First-principles data

| Compound | Case | Theory | Remark | Result |
|---|---|---|---|---|
| α-cristobalite SiO$_2$(101) surface with 4.9 single silanol groups per nm² | band of the C-H stretch of CH bonded to two C and Hf (4 modes per cell) at the reacting site after the step O-H* + Hf(MeCp)2Me(OMe) → O-Hf(MeCp)Me(OMe)* + MeCpH, 1.6 nm² cell | PBEsol | not checked against measurements; the product may have lower forms | infrared intensity (per cell, field normal to the surface) 4.4 km/mol |
| amorphous InGaZnO$_4$ surface model (OH coverage = 6.9 nm⁻²) | band of the bend of OH bonded to Ga (the higher in wavenumber of 2 such; one mode per cell) at the reacting site after the step O-ZrCl3* + H2O → O-ZrCl2(OH)* + HCl (earlier: ZrCl4 binds at O-H and loses Cl as HCl), 1.2 nm² cell | r2SCAN+rVV10 | not checked against measurements; one small patch, and a learned potential made the glass; other bonds also changed, which the equation doesn't show; the product may have lower forms | infrared intensity (per cell, field normal to the surface) 7.7 km/mol |
| otherwise H-covered Si(001)-2×1 | band of the antisymmetric deformation of SiH3 bonded to Ge (2 modes per cell) at the reacting site after the step SiH3CH3(g) → SiH3* + CH3* (at the two atoms of one dimer (bare Si and bare Ge)), 2.4 nm² cell | rev-vdW-DF2 | not checked against measurements; the product may have lower forms | infrared intensity (per cell, field normal to the surface) 2.4 km/mol |
| bare beta-Si$_3$N$_4$ (0001) | band of the antisymmetric deformation of CH3 bonded to N (4 modes per cell) at the reacting site after the step SiMe3(NMe2) → SiMe3* + NMe2*, 1.5 nm² cell | PBEsol | not checked against measurements; the product may have lower forms; rough, from few k-points | infrared intensity (per cell, summed over both in-plane directions) 87 km/mol |
| bare Mo(110) | band of the antisymmetric W-F stretch of F bonded to Mo and W (the higher in wavenumber of 2 such; one mode per cell) at the reacting site before the step WF4* → WF3* + F* (earlier: WF6 dissociates at its bond to F, then the fragment gives F to the face), 1.1 nm² cell | PBEsol | not checked against measurements | infrared intensity (per cell, field normal to the surface) 0.4 km/mol |
| bare Ru(0001) | band of the wag of H bonded to Ru and Si (2 modes per cell) at the reacting site before the step SiH2Cl* → SiH2* + Cl* (earlier: SiH2Cl2 dissociates at its bond to Cl), 1.0 nm² cell | PBEsol | not checked against measurements; two H had left the Si atom beforehand, which the equation doesn't show | infrared intensity (per cell, field normal to the surface) 0.1 km/mol |